kesterite Ag2ZnGeS4 (space group I-4) | r2SCAN | density: 4.66 g/cm³ | energy above the convex hull of competing phases: -14 meV per atom | cohesive energy: 3.35 eV atom⁻¹ [lab value: Ag2ZnGeS4 (tetragonal): density 4.6799 g/cm³ (calculated from X-ray lattice parameters)]
Au₃Bi₄La₃ (space group I-43d) | r2SCAN | heat of formation: -0.94 eV atom⁻¹
Pt5Cu3 (space group R-3m), (10-17) surface | r2SCAN | surface energy σ: 1.94 J/m^2
Li2CaTiO4 (space group I-42m) | r2SCAN | heat of formation: -2.93 eV atom⁻¹
ordered Ge₀.₅Si₀.₅S₂ (space group I-4), (110) surface | r2SCAN | surface energy σ: 0.54 J/m^2
CdCu₂S₂SnTe₂ (space group C2) | r2SCAN | heat of formation: -0.38 eV atom⁻¹
Ba₆CuNi (space group P-31c) | r2SCAN | largest local moment: 0.17 Bohr magnetons | volume magnetization μ0M: 0.01 T | abs(P(EF)): 1 %
Cu3Au2 (space group I4/mmm) | r2SCAN | calculated band gap: 0.00 eV
Nb3Te2 (space group I4/mmm) | optB86b-vdW | density: 7.91 g/cm³ | energy above the convex hull of competing phases: -9 meV per atom | total DOS at the Fermi energy: 0.52 per eV per atom
GdO₂Sc (space group R-3m), neutral oxygen vacancy, O-rich | r2SCAN | formation energy E_f: 6.96 eV
B₂MnW (space group Amm2) | r2SCAN | largest local moment: 2.60 Bohr magnetons | volume magnetization μ0M: 0.00 T | abs(P(EF)): 0.00 % | lowest energy among non-FM spin configurations, referenced to FM: -53 meV per magnetic atom
Nb₂O₆Sc (space group P2₁/c) | r2SCAN | magnetization M: 0.00 μB per atom
Ge₂Zn₂Zr (space group Cmcm) | r2SCAN | magnetization M: 0.00 μB per atom
AgKSn (space group I4/mmm) | r2SCAN+rVV10 | magnetization M: 0.00 μB per atom
Al₉ErNi₃ (space group R32) | r2SCAN | density: 4.75 g/cm³ | energy above the convex hull of competing phases: -26 meV per atom | total DOS at the Fermi energy: 0.17 per eV per atom
Al₆Fe₆Y (space group Immm) | r2SCAN | heat of formation: -0.33 eV atom⁻¹